Computed values

Calculations on In2Al5As7 (I-4m2) with DFT-PBEsol yield a calculated lowest direct bandgap of 1.052 eV.

With r2SCAN+SOC, we obtain for HfGaAl (No. 74) a formation enthalpy of -0.5 eV/atom.

With DFT-HSE06, we obtain for chalcopyrite GaAlAs2 (No. 122) (remark: doubtful: it includes the strain energy of another functional's geometry) a formation enthalpy of -0.6 eV/atom.

Calculations on Y6SbAs3Se2 (No. 5) with DFT (LDA) yield a near-Fermi-level density of states (DOS, window half-width ≈ 0.4 eV) of 0.306 states/eV per atom.